Au2CaBa2 [P4/mbm] by r2SCAN meta-GGA => lightness (L*) 84, a* coordinate in CIELAB color space -5, CIELAB yellow-blue coordinate b* 9, CIELAB chroma C* 10
SnGa2Ta5 [Fmmm] by r2SCAN meta-GGA => lightness (L*) 76, a* coordinate in CIELAB color space 1, CIELAB yellow-blue coordinate b* 2, CIELAB chroma C* 2